DFT results

r²SCAN+rVV10 with HSE06 band edges run on Tl3BSe3 in P21/m, Pb on Tl's site, site 4f at 0.27 0.56 0.67, in the growth that favours it most finished: defect formation energy of the +1 charge state for EF at the valence band edge = 0.13 eV, defect formation energy of the 0 charge state for EF at the valence band edge = 1.36 eV